Computed values

According to r2SCAN, Mg2 Pd5 in C2/c, No. 15 has an average QTAIM charge of Mg of 1.59 e and an average QTAIM charge of Pd of -0.64 e.